Formula & System & Theory & Remark & Mean initial-state Ti 2p binding-energy shift (relative to the mean line inside the electrode) [eV] & Lowest initial-state Ti 2p binding-energy shift (relative to the mean line inside the electrode) [eV] & Highest initial-state Ti 2p binding-energy shift (relative to the mean line inside the electrode) [eV] \\
\hline
TiN(001)/m-HfO2(010)/TiN(001) stack with 7.5 extra O atoms per nm² & model's 2 Ti atoms bonded to three O and two N in the electrode in a stack & PBEsol on r2SCAN geometries & atoms' shifts narrowly missed their lab check; one small model of the interface & 0.77 & 0.77 & 0.77 \\